{"compound": "Al3CuRu2", "system": "slab model of the (010) surface, ~12 Å thick ({110} of the parent cubic lattice)", "method": "rMS-RPBEl", "theoretical band gap [eV]": 0.00}